With RPBE ΔSCF on r²SCAN+rVV10 geometries, we obtain for a Cl atom (in Cl2MoO; bonded to Mo; one of 2 alike) of the adsorbed product of the step MoO2Cl2 → MoOCl2* + O* on clean Pt(111) (surface coverage 0.94 nm⁻²) (remark: its lab check passed, but had no case like this; the program warned about the relaxation's electronic state; the product may have lower forms) a Cl 2p3/2 core-level binding energy relative to E_F (calibrated against one experimental peak) of 197.95 eV. With PBEsol ΔSCF on r²SCAN+rVV10 geometries, we obtain for a Cl atom (in ClMoO2; bonded to Mo) of the adsorbed product of the step O-H* + MoO2Cl2 → O-MoO2Cl* + HCl on (OH + H)/GaAs(110) (one Ga-OH bond per top Ga, one As-H bond per top As) (surface coverage 0.74 nm⁻²) (remark: its lab check passed, but had no case like this; the surface is metastable, as it has a lower form; the product may have lower forms; less sure, as electrons probably drifted into a level that the hole pulls down) a BE(Cl 2p3/2) relative to E_vac of the surface prior to adsorption (single-line experimental calibration) of 204.47 eV. Calculations on a Cl atom (in Cl3MoO; bonded to Mo; one of 3 alike) of the adsorbed product of the step O-H* + MoOCl4 → O-MoOCl3* + HCl on SiO2(101) (α-cristobalite, single SiOH: 4.9 nm⁻²) (surface coverage 0.61 nm⁻²) with r²SCAN ΔSCF on r²SCAN+rVV10 geometries (remark: its lab check passed, but had no case like this; the product may have lower forms; less sure, as electrons probably drifted into a level that the hole pulls down) yield a BE(Cl 2p3/2) relative to E_vac of the surface prior to adsorption (single-line experimental calibration) of 205.25 eV. Calculations on a Cl atom (bonded to Al and 2 Ru of the surface) of reacted AlMeCl2 (split into CH3AlCl (on Ru) and Cl (on Al and Ru)) on pristine RuAl(110) (surface coverage 1.00 nm⁻²) with r²SCAN ΔSCF on r²SCAN+rVV10 geometries (remark: its lab check passed, but had no case like this; other products may be lower) yield a Cl 2p3/2 core-level binding energy relative to E_F (calibrated against one experimental peak) of 198.86 eV. With PBEsol ΔSCF on r²SCAN+rVV10 geometries, we obtain for a Cl atom (bonded to Mo; one of 2 alike) of intact adsorbed MoO2Cl2 on Si(100)-(2×1) with every dimer capped by one OH and one H, the OH groups aligned on one side of the row (surface coverage 0.85 nm⁻²) (remark: its lab check passed, but had no case like this; at best metastable, as a reacted form is lower; less sure, as electrons probably drifted into a level that the hole pulls down) a BE(Cl 2p3/2) relative to E_vac of the surface prior to adsorption (single-line experimental calibration) of 203.67 eV. Calculations on a Cl atom (bonded to Al of the surface) of reacted Cl2 (split into Cl (on O) and Cl (on Al)) on clean α-Al2O3(0001) surface (surface coverage 0.73 nm⁻²) with r²SCAN ΔSCF on r²SCAN+rVV10 geometries (remark: its lab check passed, but had no case like this; other products may be lower) yield a BE(Cl 2p3/2) relative to E_vac of the surface prior to adsorption (single-line experimental calibration) of 202.78 eV. Calculations on a Cl atom (in Cl3Hf; bonded to Hf; accepting an H bond from N; one of 2 alike) of the adsorbed product of the step N-H* + HfCl4 → N-HfCl3* + HCl on aminated monoclinic HfO2(001), with 3.8 bridging NH2 and 3.8 bridging OH per nm² (coverage 0.95 per nm²) with PBEsol ΔSCF on r²SCAN+rVV10 geometries (remark: its lab check passed, but had no case like this; the surface is metastable, as it has a lower form; the product may have lower forms) yield a BE(Cl 2p3/2) relative to E_vac of the surface prior to adsorption (single-line experimental calibration) of 202.73 eV. Calculations on a Cl atom (in Cl3Hf; bonded to Hf, and to 2 Zn of the surface) of reacted HfCl4 (split into Cl3Hf (on F, O and Zn) and Cl (on Zn)) on fluorinated wurtzite ZnO(10-10), with 11.9 F per nm² (surface coverage 0.75 nm⁻²) with HSE06 ΔSCF on r²SCAN+rVV10 geometries (remark: its lab check passed, but had no case like this; the surface is metastable, as it has a lower form; other products may be lower) yield a BE(Cl 2p3/2) relative to E_vac of the surface prior to adsorption (single-line experimental calibration) of 206.16 eV.